According to r2SCAN meta-GGA, a vacancy of O next to a vacancy of O in alpha-Al2O3 (R-3c) (net spin 1 μB at charge +1 and 0 μB at charge 0) (remark: this method missed its lab check) has a (0/+) level relative to the valence band maximum of 3.57 eV and a (0/+) level's depth below the conduction band minimum of 3.58 eV.
At the HSE06 (relaxed in HSE06) level, H interstitial in amorphous In-Sn-Zn-O (In:Sn:Zn = 1:1:1) (150-atom sample no. 3, Fermi level at the conduction band minimum, against ½H2) (remark: a learned potential made the glass; not checked against measurements; includes a lasting rearrangement of the glass) shows a minimum formation energy across sites in the -1 charge state (O–H configuration with two electrons trapped nearby) of -0.50 eV.
According to r²SCAN-D4/SMD//B3LYP-D4 with 12 explicit outer waters, [Fe(C₆H₄O₂)(H₂O)₄] = [Fe(C₆H₄O₂)(OH)(H₂O)₂]⁻ + H₂O + H⁺ in water (ligand, in any protonation state: catecholate) (remark: the same calculation in ωB97M-V/SMD missed its lab check; the method's mean absolute error on like measurements is 2.6 log units) has a pKa value at 25 °C of 8.2.
At the binary-encounter-Bethe (BEB) theory on G0W0 levels//ωB97X-D3(BJ) level, gaseous BCl2(NiPr2) (name: dichloro(diisopropylamino)borane) (remark: this method missed its lab check) shows a σ_max (total electron-impact ionization) of 28.0 Å².
At the r2SCAN meta-GGA level, an extra Hf atom in amorphous Cu50Zr50 (relaxed from the largest voids, mean over sites) (remark: not checked against measurements; a learned potential made the glass) shows an E_sol (ref. bulk Hf) of 0.79 eV.
According to HSE06 hybrid DFT, an interstitial C defect in the near-interface region of an Al₂O₃/4H-SiC(0001) stack (4.4 Å into the 4H-SiC from interface 1, the Si face, (0001), of 4H-SiC against Al2O3, bonded to 1 C + 2 Si at charge +2, bonded to 1 C + 3 Si at charge -2) (remark: one site in one model; this method missed its lab check) has a (+2/+1) charge transition level above the VBM of 4H-SiC of 0.93 eV, a +2/+1 transition level below the CBM of 4H-SiC of 2.20 eV, a (+2/+1) charge transition level above the a-Al₂O₃ VBM of 2.46 eV, a depth of the (+2/+1) defect level below the conduction band edge of amorphous Al₂O₃ of 2.98 eV, a (+1/0) charge transition level above the VBM of 4H-SiC of 1.61 eV and a +1/0 transition level below the CBM of 4H-SiC of 1.52 eV.
According to rev-vdW-DF2, Nb_5/m-HfO₂(-111) with 2.3 terminal OH/nm² and 2.3 bridging OH/nm² (lowest form found, unreacted with the surface) (remark: the same calculation in r2SCAN+rVV10 missed its lab check; rests on an intact structure that is metastable against reacting with the surface; the program warned about an electronic state) has an average energy per atom needed to remove all atoms of the cluster from the surface to vacuum as free atoms of 5.22 eV.
At the DD-PBE0 level, fluorine substituting for oxygen in amorphous indium zinc oxide with In:Zn = 1:1 (remark: a learned potential made the glass; not checked against measurements; a lower hop is often missed; one hop doesn't show how mobile it is; the sites that gave a value needn't be typical) shows a σ over sites of the minimum single-hop migration barrier, F at q = +1 of 0.67 eV.
According to rev-vdW-DF2, CH3 adsorbed on Al-terminated Al3Ta(110) precovered with 8.6 CH3 per nm² (1.4 nm² cell) (remark: the layer has a lower arrangement that the search missed) has a shortest adsorbate-to-substrate C–Al bond distance of 2.02 Å and a maximum C-H bond length within the adsorbate of 1.10 Å.
According to r²SCAN+rVV10, the reaction SiH2(NEt2)2 → SiH2(NEt2)* + NEt2* (dissociative adsorption) on bare wurtzite ZnO(10-10) (1.34 nm² cell) (remark: crowded by its periodic images; the saddle may be that of another motion) has a ΔE_ZPE of the intrinsic activation barrier (adsorbed state → TS) of -0.07 eV and a zero-point correction to ETS, with the separated reactants as the zero of energy of -0.06 eV.
At the r2SCAN meta-GGA level, Ni on the La site (NiLa) in hexagonal lanthana (net spin 3 μB at charge 0 and 2 μB at charge -1) (remark: this method missed its lab check) shows a (-/0) level relative to the valence band maximum of 1.40 eV and a (-/0) level's depth below the conduction band minimum of 2.83 eV.
According to r2SCAN meta-GGA, a Ga atom (bonded to 6 O at 1.90 to 2.16 Å) in amorphous indium gallium oxide with an atomic In:Ga ratio of 3:1 (defect-free, quenched sample 6) (remark: such values missed their lab check; a learned potential made the glass) has a C_Q (e²qQ/h) of ⁷¹Ga of 12.7 MHz and a ηQ of 0.70.